formula; system; theory; remark; quadrupole coupling C_Q of ¹⁷O [MHz]
amorphous InGaZnO4 with a low mass density of 5.24 g cm⁻³; "O atom (bonded to 1 In and 2 Zn; to 1 In, 1 Ga and 2 Zn without the defect; 3.12 Å from the defect) at an O vacancy (charge 0; the missing O was bonded to 1 In, 2 Ga and 1 Zn; nearest metals Zn at 1.7 Å, Ga at 1.8 Å, Ga at 1.9 Å, In at 2.5 Å and Zn at 3.7 Å)"; HSE06 on r2SCAN geometries; "such values missed their lab check; a learned potential made the glass"; 5.13